DFT results

MnCl2(10-14), reaction Mn* + Cl* + CH3SH(g) → Mn(SCH3)* + HCl(g) at a top Mn atom (originally bonded to 5 Cl), lateral cell area of 1.58 nm² | ωB97M-V//r²SCAN+rVV10 (remark: not checked against measurements) | ligand uptake energy (negative = exothermic): 0.42 eV